Compound, Symmetry, Case, Theory, Result, observed
epsilon-InSe, "P-6m2, hexagonal", -, r2SCAN+rVV10, formation energy from the elements -0.7 eV/atom, InSe (phase not stated): formation enthalpy = -28 kcal/mol (298 K)
NaLi2In4Rh5F30, P-3, -, HSE, theoretical VBM–CBM gap 3.2 eV, -
4H-InN, -, (10-10) surface, r2SCAN+rVV10, E_surf 1.8 J/m^2, -
monoclinic Al2BaSi2O8, "P2_1/c, monoclinic", -, r²SCAN, incompressibility 73 GPa, -